| formula | symmetry | method | formation energy from the elements [eV/atom] |
|---|---|---|---|
| ZrScAg8 | No. 83 | WC | -0.17 |